First-principles data

tetragonal InBN₂ [#115], -2% biaxial strain in the (001) plane by r²SCAN -> volume 9.8 A^3/atom
KYS2 [R-3m], at 6 GPa by GGA-PBEsol -> ΔV/V0 -9.606 %